Task: estimate the r2SCAN result for ScHf4Fe5 (P4/mmm).
Answer: Sc 3d projected DOS at the Fermi level (states/eV per Sc atom) 0.13, Hf 5d projected DOS at the Fermi level (states/eV per Hf atom) 0.091 and Fe 3d projected DOS at the Fermi level (states/eV per Fe atom) 0.20

Q: What does r2SCAN give for Mn8Ga4CN3 (P-3m1)?
A: The Mn 3d projected DOS at the Fermi level (states/eV per Mn atom) is 0.59, the Ga 4s projected DOS at the Fermi level (states/eV per Ga atom) is 0.080, the Ga 4p projected DOS at the Fermi level (states/eV per Ga atom) is 0.24, the C 2p projected DOS at the Fermi level (states/eV per C atom) is 0.12 and the N 2p projected DOS at the Fermi level (states/eV per N atom) is 0.20.

Task: estimate the r2SCAN result for TiFe5Co6 (Cmmm).
Answer: Ti 3d projected DOS at the Fermi level (states/eV per Ti atom) 0.89, Fe 3d projected DOS at the Fermi level (states/eV per Fe atom) 0.37 and Co 3d projected DOS at the Fermi level (states/eV per Co atom) 0.16

Q: What does r2SCAN give for Mg3Rh2Al7 (C2/c)?
A: The Rh 4d projected DOS at the Fermi level (states/eV per Rh atom) is 0.29 and the Al 3p projected DOS at the Fermi level (states/eV per Al atom) is 0.30.

Task: estimate the r2SCAN result for Ca3Au7Si4 (C2/m).
Answer: Ca 3d projected DOS at the Fermi level (states/eV per Ca atom) 0.27, Au 5d projected DOS at the Fermi level (states/eV per Au atom) 0.096 and Si 3p projected DOS at the Fermi level (states/eV per Si atom) 0.43

Task: estimate the r2SCAN result for MgAg6Ga (P4/mmm).
Answer: Ag 4d projected DOS at the Fermi level (states/eV per Ag atom) 0.043, Ga 4s projected DOS at the Fermi level (states/eV per Ga atom) 0.086 and Ga 4p projected DOS at the Fermi level (states/eV per Ga atom) 0.55

Q: What does r2SCAN give for Fe2Ni3Rh3 (Pmmm)?
A: The Fe 3d projected DOS at the Fermi level (states/eV per Fe atom) is 0.30, the Ni 3d projected DOS at the Fermi level (states/eV per Ni atom) is 0.56 and the Rh 4d projected DOS at the Fermi level (states/eV per Rh atom) is 0.70.

Q: What does r2SCAN give for Pr2Pd2Pb (P4/mbm)?
A: The Pr 5d projected DOS at the Fermi level (states/eV per Pr atom) is 0.76, the Pd 4d projected DOS at the Fermi level (states/eV per Pd atom) is 0.14, the Pb 6s projected DOS at the Fermi level (states/eV per Pb atom) is 0.032 and the Pb 6p projected DOS at the Fermi level (states/eV per Pb atom) is 0.48.

Q: What does r2SCAN give for Ru2VGa (P4/mmm)?
A: The Ru 4d projected DOS at the Fermi level (states/eV per Ru atom) is 0.28, the V 3d projected DOS at the Fermi level (states/eV per V atom) is 1.16, the Ga 4s projected DOS at the Fermi level (states/eV per Ga atom) is 0.019 and the Ga 4p projected DOS at the Fermi level (states/eV per Ga atom) is 0.046.

Task: estimate the r2SCAN result for ZnAlB (P-3m1).
Answer: Zn 3d projected DOS at the Fermi level (states/eV per Zn atom) 0.008, Al 3p projected DOS at the Fermi level (states/eV per Al atom) 0.17 and B 2p projected DOS at the Fermi level (states/eV per B atom) 0.10

Task: estimate the r2SCAN result for FeAm4OS6 (P63mc).
Answer: Fe 3d projected DOS at the Fermi level (states/eV per Fe atom) 0.82, Am 6d projected DOS at the Fermi level (states/eV per Am atom) 0.10, Am 5f projected DOS at the Fermi level (states/eV per Am atom) 1.90, O 2p projected DOS at the Fermi level (states/eV per O atom) 0.31 and S 3p projected DOS at the Fermi level (states/eV per S atom) 0.23

Task: estimate the r2SCAN result for Rh5IrZn6 (Cmmm).
Answer: Rh 4d projected DOS at the Fermi level (states/eV per Rh atom) 0.78, Ir 5d projected DOS at the Fermi level (states/eV per Ir atom) 0.95 and Zn 3d projected DOS at the Fermi level (states/eV per Zn atom) 0.027

Task: estimate the r2SCAN+rVV10 result for K2PaPuSe4 (P2/m).
Answer: Pa 6d projected DOS at the Fermi level (states/eV per Pa atom) 0.49, Pa 5f projected DOS at the Fermi level (states/eV per Pa atom) 1.81, Pu 6d projected DOS at the Fermi level (states/eV per Pu atom) 0.27, Pu 5f projected DOS at the Fermi level (states/eV per Pu atom) 1.96 and Se 4p projected DOS at the Fermi level (states/eV per Se atom) 0.040

Q: What does r2SCAN give for Cu12GaAl3 (P4/mmm)?
A: The Cu 3d projected DOS at the Fermi level (states/eV per Cu atom) is 0.096, the Ga 4s projected DOS at the Fermi level (states/eV per Ga atom) is 0.071, the Ga 4p projected DOS at the Fermi level (states/eV per Ga atom) is 0.50 and the Al 3p projected DOS at the Fermi level (states/eV per Al atom) is 0.48.

Task: estimate the r2SCAN result for Sc3Au4 (I4/mmm).
Answer: Sc 3d projected DOS at the Fermi level (states/eV per Sc atom) 0.59 and Au 5d projected DOS at the Fermi level (states/eV per Au atom) 0.038

Task: estimate the r2SCAN result for NiGeAs (Pmn2_1).
Answer: Ni 3d projected DOS at the Fermi level (states/eV per Ni atom) 0.19, Ge 4s projected DOS at the Fermi level (states/eV per Ge atom) 0.024, Ge 4p projected DOS at the Fermi level (states/eV per Ge atom) 0.11, As 4s projected DOS at the Fermi level (states/eV per As atom) 0.021 and As 4p projected DOS at the Fermi level (states/eV per As atom) 0.17